We ran PBEsol on the band of the bend of OH bonded to Si (mixed with the motion of the slab's own bonds; the 3rd highest in wavenumber of 3 such; one mode per cell) at the reacting site before the step O-H* + Si(nPr)(OMe)3 → O-Si(nPr)(OMe)2* + MeOH on a-SiO2 with 4.1 surface OH sites per nm² (1.5 nm² supercell) (remark: not checked against measurements; one small patch, and a learned potential made the glass; less sure, as it couples to atoms that were held; rough, from few k-points) and found that its infrared band strength per cell, summed over the two in-plane axes is 360 km/mol.